Computed values

NH2O⁻-induced Ge–Ge cleavage of GeH(OH)2-GeH3 in water (cluster model for Ge), 3 additional explicit water molecules, 1 M etchant, associative mechanism by r2SCAN-D4/SMD//B3LYP-D4 (remark: this method missed its lab check; ωB97M-V's barriers for Ge and SiGe are far above those from measured etch rates) -> largest free energy barrier at 25 °C measured from the reactants or any preceding minimum 69.8 kJ/mol, log10 of the Eyring rate constant per bond (s⁻¹) at 25 °C and 1 M etchant 0.6
aqueous cleavage of the Ga-O bond of Ga(OH)2(H2O)-OIn(OH)2(H2O) (a cluster model of an oxide of In, Ga, Zn or Sn, such as IGZO or ITO) by H2O2 (keeping its O-O bond), explicit solvation by 3 further H2O, 1 mol dm⁻³ etchant, mechanism in which the metal first coordinates the new ligand by r2SCAN-D4/SMD//B3LYP-D4 (remark: this method missed its lab check; the metal has fewer neighbors than in many solids, so may react far more easily than its film; the metal may hold too few waters; ωB97M-V's barriers on metals are below measured ones; forms with a further bridge, which can be much lower, were left out) -> largest free energy barrier at 25 °C measured from the reactants or any preceding minimum 38.8 kJ/mol, log10 of the Eyring rate constant per bond (s⁻¹) at 25 °C and 1 M etchant 6.0
aqueous cleavage of the Si-O bond of Si(CH3)2-O in the ring Si(CH3)2O(SiH2O)3 (a cluster model of a low-k organosilicate) by acid hydrolysis with H3O⁺, 3 additional explicit H₂O, etchant at 1 mol L⁻¹, alternative pathway (direct, no adduct) rather than the lowest found by LC-ωPBE-D3(BJ)/SMD//B3LYP-D4 (remark: this method missed its lab check; probably too high, as the hydronium must stay beside the bond) -> largest free energy barrier at 25 °C measured from the reactants or any preceding minimum 104.8 kJ/mol
aqueous cleavage of the In-O bond of In(OH)2(H2O)-OSn(OH)3 (a cluster model of an oxide of In, Ga, Zn or Sn, such as IGZO or ITO) by F⁻, explicit solvation by 3 further H2O, 1 mol dm⁻³ etchant, mechanism in which the metal first coordinates the new ligand by LC-ωPBE-D3(BJ)/SMD//B3LYP-D4 (remark: this method missed its lab check; the metal has fewer neighbors than in many solids, so may react far more easily than its film; the metal may hold too few waters; ωB97M-V's barriers on metals are below measured ones; forms with a further bridge, which can be much lower, were left out) -> largest free energy barrier at 25 °C measured from the reactants or any preceding minimum 39.3 kJ/mol, log10 of the Eyring rate constant per bond (s⁻¹) at 25 °C and 1 M etchant 5.9
Cd–Se bond oxidation in Cd(OH)(H2O)2-SeH (CdSe cluster model) by aqueous Br2, stepwise oxidative pathway, 1 M etchant, 3 added explicit waters by ωB97M-V/SMD//B3LYP-D4 (remark: this method missed its lab check; rough, as its top isn't a saddle; the metal has fewer neighbors than in many solids, so may react far more easily than its film; the metal may hold too few waters; ωB97M-V's barriers on metals are below measured ones) -> largest free energy barrier at 25 °C measured from the reactants or any preceding minimum 11.3 kJ/mol, log10 of the Eyring rate constant per bond (s⁻¹) at 25 °C and 1 M etchant 10.8
the aqueous cleavage of the Si-Si bond of SiH2(NH2)-SiH3 (a cluster model of silicon-rich nitride) by water, 3 further explicit waters, in pure water, associative path by r2SCAN-D4/SMD//B3LYP-D4 (remark: this method missed its lab check) -> largest free energy barrier at 25 °C measured from the reactants or any preceding minimum 68.1 kJ/mol, log₁₀(k_TST/s⁻¹) per bond (pure H₂O, 25 °C) 0.9
Si–Si cleavage step in silicon wet etching by aqueous OH⁻ with N(CH3)4⁺ (cluster model SiH(OH)2-SiH3), 3 more waters included explicitly, 1 mol dm⁻³ etchant with its components already associated, proceeds associatively by PBE0-D3(BJ)/SMD//B3LYP-D4 (remark: this method missed its lab check; rough, as its top isn't a saddle) -> largest free energy barrier at 25 °C measured from the reactants or any preceding minimum 54.0 kJ/mol, log10 of the per-bond transition state theory rate in s⁻¹ at 25 °C with 1 M preformed etchant complex 3.3
HF-mediated Ge–O bond scission in the GeO2 model cluster Ge(OH)3-OGe(OH)3 in water, 4 additional explicit water molecules, 1 M etchant, associative mechanism by r2SCAN-D4/SMD//B3LYP-D4 (remark: this method missed its lab check) -> overall free-energy barrier ΔG‡ (25 °C, largest climb from the reactants or any earlier minimum, even an off-pathway one) 31.1 kJ/mol, log10 of the Eyring rate constant per bond (s⁻¹) at 25 °C and 1 M etchant 7.3
the aqueous cleavage of the Si-C bond of Si(OH)F2-CH2SiH3 (a cluster model of SiC or SiCO) by water (helped by NH3), 3 further explicit waters, etchant at 1 mol/L, associative path by ωB97M-V/C-PCM//B3LYP-D4 (remark: this method missed its lab check) -> largest free energy barrier at 25 °C measured from the reactants or any preceding minimum 135.5 kJ/mol, log10 of the Eyring rate constant per bond (s⁻¹) at 25 °C and 1 M etchant -10.9
aqueous cleavage of the Si-O bond of Si-OH at a bridgehead of the cage Si(OSiH2O)3SiH (a cluster model of SiO2) by water (helped by H3PO4), 3 additional explicit water molecules, 1 M etchant, associative mechanism by PBE0-D3(BJ)/SMD//B3LYP-D4 (remark: this method missed its lab check) -> largest free energy barrier at 25 °C measured from the reactants or any preceding minimum 73.0 kJ/mol, log10 of the Eyring rate constant per bond (s⁻¹) at 25 °C and 1 M etchant 0.0
the aqueous cleavage of the Si-N bond of SiF3-N(SiH3)2 (a cluster model of silicon nitride) by H2O2 (keeping its O-O bond), 3 further explicit waters, etchant at 1 mol/L, associative path by r2SCAN-D4/SMD//B3LYP-D4 (remark: this method missed its lab check; ωB97M-V's Si-N barriers are far below those from measured etch rates) -> largest free energy barrier at 25 °C measured from the reactants or any preceding minimum 50.9 kJ/mol, log10 of the Eyring rate constant per bond (s⁻¹) at 25 °C and 1 M etchant 3.9
the aqueous oxidation of the Ge-H bond of Ge(GeH3)3-H (a cluster model of germanium) by H2O2 with NH3, 3 further explicit waters, etchant at 1 mol/L, its parts already together, one-step oxidation by PBE0-D3(BJ)/SMD//B3LYP-D4 (remark: this method missed its lab check; ωB97M-V's barriers for Ge and SiGe are far above those from measured etch rates) -> largest free energy barrier at 25 °C measured from the reactants or any preceding minimum 120.0 kJ/mol, log10 of the per-bond transition state theory rate in s⁻¹ at 25 °C with 1 M preformed etchant complex -8.2
reaction of water with Si(SiH3)3-Br (a cluster model for silicon previously etched with a halogen) that breaks the Si-Br bond in aqueous solution, no added explicit waters, c(etchant) = 1 mol dm⁻³, adduct-free direct pathway by DLPNO-CCSD(T)/CBS//B3LYP-D4 plus ωB97M-V/SMD solvation (remark: this method missed its lab check; rough, as its top isn't a saddle) -> largest free energy barrier at 25 °C measured from the reactants or any preceding minimum 117.4 kJ/mol, log₁₀(k_TST/s⁻¹) per bond (pure H₂O, 25 °C) -7.8
aqueous-phase scission of the Si-O linkage by HF with H3O⁺ in the Si(CH3)F2-OSiH3 cluster representing a low-κ organosilicate dielectric, associative alternative to the most favorable pathway found, 1 M etchant as a preformed complex, 3 added explicit waters by ωB97M-V/C-PCM//B3LYP-D4 (remark: this method missed its lab check) -> largest free energy barrier at 25 °C measured from the reactants or any preceding minimum 87.3 kJ/mol
cleavage of the Si–O bond in the cluster model Si(NH2)3–OSiH3 of silicon oxynitride by two HF in water, 3 more waters included explicitly, 1 mol dm⁻³ etchant with its components already associated, proceeds associatively by ωB97M-V/SMD//B3LYP-D4 (remark: this method missed its lab check; probably overstates the barrier, as another protonated group would leave first) -> largest free energy barrier at 25 °C measured from the reactants or any preceding minimum 75.9 kJ/mol, log10 of the per-bond transition state theory rate in s⁻¹ at 25 °C with 1 M preformed etchant complex -0.5
the aqueous cleavage of the Si-O bond of SiF3-OSiH3 (a cluster model of SiO2) by HF2⁻, 6 further explicit waters, etchant at 1 mol/L, an alternative to the lowest path found, associative path by r2SCAN-D4/SMD//B3LYP-D4 (remark: this method missed its lab check; rough, as a constrained structure stands in for a saddle) -> largest free energy barrier at 25 °C measured from the reactants or any preceding minimum 36.6 kJ/mol